| Formula | Symmetry | Theory | Result |
|---|---|---|---|
| palladium selenide (Pd3Se) | I-4, no. 82 | PET-OMAD-S (machine-learned potential) | G_Hill 12.55 GPa; Young's modulus E in the Hill approximation 36.63 GPa; C11 159.6 GPa; C12 142.5 GPa; C13 145.3 GPa; C33 191.6 GPa |
| Se3S5 | P1, no. 1 | r2SCAN+D3(BJ) | G_Hill 8.88 GPa; Young's modulus E in the Hill approximation 22.11 GPa; ω_max(Γ) of the simulation cell 542.7 cm-1; ΔH_mix from the C2/c end members Se and S 26.97 meV/atom; polycrystalline Poisson's ratio ν (Hill average) 0.245 |
| Co2Ni | I41/amd | MEAM (force field) | G_Hill 95.64 GPa; Young's modulus E in the Hill approximation 248.7 GPa; C11 302.8 GPa; C12 164.2 GPa; C13 157.9 GPa; C33 299.5 GPa |
| CoPt2Ni9 | P-3m1 | MACE-MPA-0 (machine-learned potential) | G_Hill 95.16 GPa; Young's modulus E in the Hill approximation 249.2 GPa; ω_max(Γ) of the simulation cell 258.4 cm-1; formation energy referenced to the Pm-3m phases of PtNi3 and CoNi3 4.041 meV/atom; polycrystalline Poisson's ratio ν (Hill average) 0.309; longitudinal wave velocity of the polycrystalline aggregate 5.490 km/s |
| Pt-Pd-Ni compound Pt2PdNi3 | P3m1, no. 156 | PET-OMat-S (machine-learned potential) | G_Hill 76.64 GPa; Young's modulus E in the Hill approximation 204.3 GPa; C11 332.3 GPa; C12 156.2 GPa; C13 132.8 GPa; C33 326.5 GPa |
| ordered Mg2Si0.5Ge0.5O4 | Pmc21, no. 26 | rigid-ion Morse (force field) | G_Hill 54.76 GPa; Young's modulus E in the Hill approximation 142.1 GPa; ω_max(Γ) of the simulation cell 904.0 cm-1; formation energy referenced to the Pnma phases of Mg2SiO4 and Mg2GeO4 4.219 meV/atom; polycrystalline Poisson's ratio ν (Hill average) 0.297; longitudinal wave velocity of the polycrystalline aggregate 7.311 km/s |
| ordered Hf2Ge0.5Si0.5 | P4/mcc, no. 124 | PET-OMat-S (machine-learned potential) | G_Hill 88.95 GPa; Young's modulus E in the Hill approximation 218.4 GPa; C11 236.0 GPa; C12 85.10 GPa; C13 79.12 GPa; C33 242.8 GPa |
| Pt4CoNi3Ga4 | P-1 | PET-OMat-S (machine-learned potential) | G_Hill 58.43 GPa; Young's modulus E in the Hill approximation 157.8 GPa; ω_max(Γ) of the simulation cell 226.9 cm-1; formation energy referenced to the C2/m phases of PtNiGa and PtCoGa 6.823 meV/atom; polycrystalline Poisson's ratio ν (Hill average) 0.351; longitudinal wave velocity of the polycrystalline aggregate 4.401 km/s |